R-3m SrNiF6(10-10) on P-421m BaSe3(100) by r2SCAN+rVV10 with HSE06 band edges => VBM of SrNiF6 relative to BaSe3 -2.94 eV, CBM of SrNiF6 relative to BaSe3 -0.959 eV
hexagonal CdSe(10-10) with a monoclinic V2O5(001) overlayer by r2SCAN+rVV10 with HSE06 band edges => VBM of V2O5 relative to CdSe -2.31 eV, CBM of V2O5 relative to CdSe -0.933 eV
P4/nmm SrTiN2(001) on F-43m GaAs(100), fit 2 by r2SCAN+rVV10 with HSE06 band edges => VBM of SrTiN2 relative to GaAs -1.20 eV, CBM of SrTiN2 relative to GaAs -0.585 eV
cubic SnF3(111) with a hexagonal WS2(0001) overlayer by r2SCAN+rVV10 with HSE06 band edges => VBM of WS2 relative to SnF3 2.11 eV, CBM of WS2 relative to SnF3 -0.357 eV
tetragonal SrO2(001) with an orthorhombic GdAlO3(100) overlayer, fit 2 by r2SCAN+rVV10 with HSE06 band edges (remark: 4f levels left out) => VBM of GdAlO3 relative to SrO2 -0.926 eV, CBM of GdAlO3 relative to SrO2 1.21 eV
tetragonal MgGeP2(001) with a cubic BaZrO3(100) overlayer by r2SCAN+rVV10 with HSE06 band edges => VBM of BaZrO3 relative to MgGeP2 -3.01 eV, CBM of BaZrO3 relative to MgGeP2 -0.417 eV
cubic CsHgF3(100) with a tetragonal BaTiO3(100) overlayer by r2SCAN+rVV10 with HSE06 band edges => VBM of BaTiO3 relative to CsHgF3 -0.281 eV, CBM of BaTiO3 relative to CsHgF3 0.672 eV
rhombohedral Bi2Te3(0001) with a rhombohedral RbNdS2(0001) overlayer by r2SCAN+rVV10 with HSE06 band edges (remark: 4f levels left out) => VBM of RbNdS2 relative to Bi2Te3 0.598 eV, CBM of RbNdS2 relative to Bi2Te3 3.41 eV
cubic Cu3TaTe4(100) with a tetragonal PdSe(001) overlayer by r2SCAN+rVV10 with HSE06 band edges => VBM of PdSe relative to Cu3TaTe4 0.204 eV, CBM of PdSe relative to Cu3TaTe4 -0.520 eV
cubic K2Se(110) with a SiC(110) [F-43m] overlayer by r2SCAN+rVV10 with HSE06 band edges => VBM of SiC relative to K2Se 0.325 eV, CBM of SiC relative to K2Se -0.412 eV
tetragonal XeF2(101) with a cubic MgO(100) overlayer by r2SCAN+rVV10 with HSE06 band edges => VBM of MgO relative to XeF2 2.24 eV, CBM of MgO relative to XeF2 5.05 eV
Pbam Bi2Al4O9(001) on Fm-3m AgCl(100) by r2SCAN+rVV10 with HSE06 band edges => VBM of Bi2Al4O9 relative to AgCl -0.527 eV, CBM of Bi2Al4O9 relative to AgCl 0.974 eV
rhombohedral CdCl2(0001) with a hexagonal InGaO3(0001) overlayer by r2SCAN+rVV10 with HSE06 band edges => VBM of InGaO3 relative to CdCl2 0.957 eV, CBM of InGaO3 relative to CdCl2 -0.608 eV
SiO2(001) [I-42d] with a tetragonal ZnAl2Se4(100) overlayer by r2SCAN+rVV10 with HSE06 band edges => VBM of ZnAl2Se4 relative to SiO2 2.35 eV, CBM of ZnAl2Se4 relative to SiO2 -2.25 eV
cubic CdTe(111)A with a rhombohedral NaBiO3(0001) overlayer, fit 2 by r2SCAN+rVV10 with HSE06 band edges => VBM of NaBiO3 relative to CdTe -3.13 eV, CBM of NaBiO3 relative to CdTe -1.78 eV
cubic La2Zr2O7(110) with a tetragonal Si3Ge(112) [diamond structure (110)] overlayer by r2SCAN+rVV10 with HSE06 band edges => VBM of Si3Ge relative to La2Zr2O7 3.43 eV, CBM of Si3Ge relative to La2Zr2O7 -1.29 eV